{"formula": "Rh(CH2CHCHCH2)* + O* → Rh(CH2CHCHCH)* + OH* step on the (100) surface of Rh", "xc": "harmonic transition-state theory on optB88-vdW//rev-vdW-DF2", "remark": "the same calculation in rev-vdW-DF2 missed its lab check on barriers", "log10 of the forward rate constant in site⁻¹ s⁻¹ at 200 °C and unit coverages": -0.3, "log10 of the forward rate constant in site⁻¹ s⁻¹ at 300 °C and unit coverages": 1.9, "log10 of the forward rate constant in site⁻¹ s⁻¹ at 400 °C and unit coverages": 3.5, "log10(k_rev/s⁻¹) at 300 °C, per site at unit coverages": 1.7}
{"formula": "CH3CHCH3* → CH3CCH3* + H* on the Al-terminated NiAl(100) surface", "xc": "harmonic transition-state theory on r2SCAN+rVV10//rev-vdW-DF2", "remark": "the same calculation in rev-vdW-DF2 missed its lab check on barriers", "decadic logarithm of the forward rate coefficient in s⁻¹ at 200 °C": 1.2, "decadic logarithm of the forward rate coefficient in s⁻¹ at 300 °C": 3.3, "decadic logarithm of the forward rate coefficient in s⁻¹ at 400 °C": 4.8, "log10(k_rev/s⁻¹) at 300 °C, per site at unit coverages": 3.0}